DFT results

GGA-PBEsol predicts that randomly distributed Ga_Al substitutional defects in RuAl (ruthenium aluminide) (space group Pm-3m) (6.1 defects per 100 lattice sites, i.e. 12% of the Al sublattice) has a density of states at the Fermi level of 0.78 states/(eV atom).
PBEsol on rescaled r2SCAN geometries gives a free-standing (101) slab, 1.25 nm thick, of IrSi (iridium monosilicide) (space group Pnma) (18-atomic-layer slab, Ir-terminated on both sides, unrelaxed spacing of 0.21 Å to the subsurface Si layer) (remark: functionals differ widely on its moments) a density of states at the Fermi level of 0.480 states/(eV atom).
RPBE on rescaled r2SCAN geometries predicts that a free-standing (100) slab, 0.69 nm thick, of NbAs (niobium arsenide) (space group I41md) (4 atomic planes, ordered array of 2.4 O adatoms per nm² on the upper surface) (remark: a slightly lower magnetic state may exist) has a N(E_F) per atom of the conductor of 0.774 states/(eV atom).
PBEsol on rescaled r2SCAN geometries predicts that a free-standing 0.66 nm thick (100) film of TaN (space group Fm-3m) (3 atomic layers) has a density of states at the Fermi level of 0.895 states/(eV atom).
r²SCAN gives a free-standing 2.43 nm thick (010) film of HfSi2 (space group Cmcm) (16 atomic layers, both faces Si-terminated and cut 2.10 Å above the next Hf layer) a density of states at the Fermi level of 0.262 states/(eV atom).
LDA on PBEsol geometries gives randomly distributed Ga_Mo substitutional defects in Mo (molybdenum) (space group Im-3m) (N_defects/N_sites = 3.0/100) a density of states at the Fermi level of 0.57 states/(eV atom).
RPBE on rescaled r2SCAN geometries predicts that a free-standing wire, 1.02 nm across and running along [0001], of Ta2N (ditantalum nitride) (space group P-3m1) (30-atom Ta20N10 repeat unit) (remark: functionals differ widely on its moments; another spin state competes) has a density of states at the Fermi level of 0.695 states/(eV atom).
GGA-PBEsol predicts that non-crystalline Ru24Mo36N40 (liquid-quenched) (remark: a learned potential made the glass) has a N(E_F) of 0.56 states/(eV atom).
RPBE on rescaled r2SCAN geometries predicts that a free-standing wire, 0.97 nm across and running along [110], of OsSi (osmium monosilicide) (space group Pm-3m) (24-atom Os12Si12 repeat unit) has a density of states at the Fermi level of 0.376 states/(eV atom).
PBEsol on rescaled r2SCAN geometries predicts that a free-standing wire, 1.32 nm across and running along [001], of ZrSi2 (zirconium disilicide) (space group Cmcm) (30-atom Zr10Si20 repeat unit) has a density of states at the Fermi level of 0.413 states/(eV atom).
PBEsol on rescaled r2SCAN geometries predicts that a free-standing wire, 0.99 nm across and running along [010], of PdSi (palladium monosilicide) (space group Pnma) (18-atom Pd9Si9 repeat unit) has a density of states at the Fermi level of 0.333 states/(eV atom).
RPBE on rescaled r2SCAN geometries predicts that a free-standing (101) slab, 1.19 nm thick, of MoSi2 (molybdenum disilicide) (space group I4/mmm) (12-atomic-layer slab, Si-terminated on both sides, unrelaxed spacing of 0.99 Å to the subsurface Mo layer, ordered N adlayer of 7.4 atoms/nm² on the top surface) (remark: partly reconstructed from the ideal cut) has a N(E_F) per atom of the conductor of 0.481 states/(eV atom).